Simulation summary

Crystal  Space group  Functional  Remark  E_form [eV per atom]
In2Ga2TeSe2S  Cm  HSE06+D3(BJ)  -  -0.57
Ga3Al3P2Sb4  P3m1  PET-MAD-S 1.6 (machine-learned potential)  -  -0.26
In3GaBi4  P-4m2  PET-OMAD-S (machine-learned potential)  -  0.06
InGaAl2As2Sb2  P2  DFT-LDA  doubtful: it includes the strain energy of another functional's geometry  -0.20
Sc3GaN  P63/mmc  r2SCAN meta-GGA  -  -1.17
In4N3Sb  R3m  DFT (PBEsol)  -  0.12
Ba3CaSe4  P4/mmm  r2SCAN+D3(BJ)  doubtful: it includes the strain energy of another functional's geometry  -2.33
Nb3FeRh2  P4/mmm  optB88-vdW  doubtful: it includes the strain energy of another functional's geometry  -0.28
AgLa2Zn3Al4  P-4m2  PET-MAD-S 1.6 (machine-learned potential)  -  -0.46
Ta2Ru  I4/mmm  revTPSS  -  -0.28
AgPtCuAl  Pmmm  DFT (PBEsol)  -  -0.38
Ca2In2Se5  P-3m1  r2SCAN+rVV10  doubtful: it includes the strain energy of another functional's geometry  -1.38
Ga3SeS2  P-1  HSE06+D3(BJ)  -  -0.78
Ba2Ag5BiSe6  C2/m  rev-vdW-DF2  doubtful: it includes the strain energy of another functional's geometry  -0.71
SrCa2Te2Se  C2/m  mBEEF  doubtful: it includes the strain energy of another functional's geometry  -1.97
BaZn3Ga  I4mm  DFT-LDA  doubtful: it includes the strain energy of another functional's geometry  -0.25